First-principles data

| Crystal | Space group | Theory | Remark | Result |
|---|---|---|---|---|
| Ni₆Co₃S₈ | Imm2, No. 44 | DFT (r2SCAN) | - | nearest-neighbour bond length d(Co–S) 2.12 angstrom; nearest-neighbour bond length d(Ni–S) 2.12 angstrom |
| Ni₂IrSi | P4/mmm, No. 123 | DFT (r2SCAN) | - | imaginary dielectric function ε2 (interband only) at 0.5 eV 57; imaginary dielectric function ε2 (interband only) at 0.75 eV 48; imaginary dielectric function ε2 (interband only) at 1 eV 52; imaginary dielectric function ε2 (interband only) at 1.25 eV 52; imaginary dielectric function ε2 (interband only) at 1.5 eV 38; imaginary dielectric function ε2 (interband only) at 2 eV 34 |
| YAuSnTe₃ | Pnma, No. 62 | r2SCAN+rVV10 | - | hole eff. mass (b direction) 0.15 mₑ; hole effective mass along c 0.63 mₑ; mh* (∥ a) 0.65 mₑ |
| FrI2F | P4/mmm | r2SCAN+rVV10 | - | m*_DOS (electrons) 0.56 mₑ; effective density of states for electrons at T = 300 K 1.1e+19 per cm³; energy difference between the first and second conduction bands 3.27 eV; hole effective mass 1.4 mₑ; density of states effective mass of holes 3.3 mₑ; NV (300 K) 1.5e+20 per cm³ |
| C₁₃H₁₂N₂O₂ | P1̄, No. 2 | r2SCAN+rVV10 shifted to the HSE06 gap | - | zero-frequency electronic refractive index 1.73; high-frequency dielectric constant 2.98; 589 nm refractive index 1.76; birefringence in the long-wavelength limit 0.249; birefringence at a wavelength of 589 nm 0.297; Abbe no. 23 |
| Mg₂Pt₂In | Immm, No. 71 | DFT (r2SCAN) | - | distance between nearest platinum atoms 2.61 angstrom; nearest-neighbour bond length d(Pt–In) 2.67 angstrom; nearest-neighbour bond length d(Mg–Pt) 2.75 angstrom |
| C5H8Cu2N4 | Pna21 | r2SCAN+rVV10 shifted to the HSE06 gap | - | threshold energy for direct absorption of 1 per micrometer 3.97 eV; calculated optical absorption onset relative to Eg 0.25 eV; threshold energy for direct absorption of 10 per micrometer 4.33 eV; α_dir(589 nm) 0.00 per μm; ideal solar cell efficiency η (thickness L = 0.5 μm, direct absorption) 0.1 % |
| Fe₂Rh | Cmmm, No. 65 | DFT (r2SCAN) | - | Js 2.12 T; electron spin polarisation at εF -20 % |
| Ba₂Mg₄AuGe₃ | P4̄m2, No. 115 | DFT (r2SCAN) | - | wavelength of the dip in R(λ) 560 nm; reflectance R(λ_dip) 36 % |
| Ag₅Br₂F₃ | C2/m, No. 12 | DFT (r2SCAN) | - | atomic volume 18.3 Å3/atom |
| Sc₂FeRu₂Rh₃B₂ | Pbam, No. 55 | DFT (r2SCAN) | - | number of electrons in occupied 4d states per Rh atom 8.2; centre of gravity of the occupied Rh 4d states with respect to the Fermi energy -3.16 eV; number of electrons in occupied 2p states per B atom 2.5; centre of gravity of the occupied B 2p states with respect to the Fermi energy -4.24 eV |
| RbKCd₃O₄ | Cm, No. 8 | DFT (r2SCAN) | - | me* along b 0.24 mₑ; effective mass of electrons at an angle of 13° to the crystallographic c axis 0.25 mₑ; electron eff. mass (13° off the (100) normal) 0.33 mₑ |
| Cr₆RuSi | Pm3̄, No. 200 | DFT (r2SCAN) | - | modulus of the ruthenium nuclear quadrupole coupling e²Qq/h 61.6 MHz; frequency of the uppermost Ru NQR line 18.5 MHz; electric field gradient Vzz at Si 0.60 ×10²¹ V/m²; EFG asymmetry (Si) 0.00 |
| ScAg₂Zn₂ | Cm, No. 8 | DFT (r2SCAN) | - | imaginary dielectric function ε2 (interband only) at 0.5 eV 16; imaginary dielectric function ε2 (interband only) at 0.75 eV 19; imaginary dielectric function ε2 (interband only) at 1 eV 33; imaginary dielectric function ε2 (interband only) at 1.25 eV 41; imaginary dielectric function ε2 (interband only) at 1.5 eV 31; imaginary dielectric function ε2 (interband only) at 2 eV 19 |
| Tl₄PbCdO₈ | R3m, No. 160 | DFT (r2SCAN) | - | nearest-neighbour bond length d(Pb–O) 2.22 angstrom; nearest-neighbour bond length d(Cd–O) 2.25 angstrom; nearest-neighbour bond length d(Tl–O) 2.27 angstrom |
| Sc₅NbGa₆ | C2/m, No. 12 | DFT (r2SCAN) | metallic, and in good metals electrons carry most of the heat | ratio of bulk modulus to shear modulus 1.91; longitudinal wave velocity 5.24 km/s; vt 2.91 km/s; Debye velocity 3.24 km/s; θD 368 K; κph,min 0.89 W m⁻¹ K⁻¹ |
| Sc₄NiGe₈ | Pmm2, No. 25 | DFT (r2SCAN) | - | number of electrons in occupied 4p states per Ge atom 2.9; centre of gravity of the occupied Ge 4p states with respect to the Fermi energy -3.35 eV |
| Au₇InGe₂ | I4/mmm, No. 139 | DFT (r2SCAN) | - | spectral width of the hyperbolic regime 0.00 eV; mean interband ε″ (800–2500 nm) 36 |
| Bi₂NiGeO₆ | R3, No. 146 | r2SCAN+U | - | atomic volume 12.0 Å3/atom |
| delafossite CuRhO2 | R-3m | r2SCAN shifted to the HSE06 gap | - | ordinary-ray index of refraction at a wavelength of 589 nm 3.02; RI at 589 nm (along c) 2.87 |
| Ba2NpMoO6 | I4/m | hybrid DFT (HSE06) | - | largest absolute integrated magnetization in any Np atomic sphere 1.80 μB; largest absolute integrated magnetization in any Mo atomic sphere 1.62 μB |
| V₂MnCo₃Ga₂ | Pn3̄m, No. 224 | r2SCAN + SOC | - | orbital magnetic moment of manganese with spins along the a axis 0.018 μB; orbital magnetic moment of cobalt with spins along the a axis 0.026 μB |
| LaPdPt₂Al₂ | P3̄m1, No. 164 | DFT (r2SCAN) | - | electric field gradient Vzz at La -11.6 ×10²¹ V/m²; EFG asymmetry (La) 0.00; modulus of the lanthanum nuclear quadrupole coupling e²Qq/h 57.9 MHz; frequency of the uppermost La NQR line 12.4 MHz; electric field gradient Vzz at Al 2.25 ×10²¹ V/m²; EFG asymmetry (Al) 0.00 |
| Cs₃Y₂PuSe₆ | C2/m, No. 12 | r2SCAN+rVV10 | - | energy above hull (E_hull) 2 meV per atom; cohesive energy (E_coh) 4.55 eV atom⁻¹; D_calc 5.50 g cm⁻³; formation energy E_f calculated with spin–orbit coupling (SOC) -1.965 eV atom⁻¹ |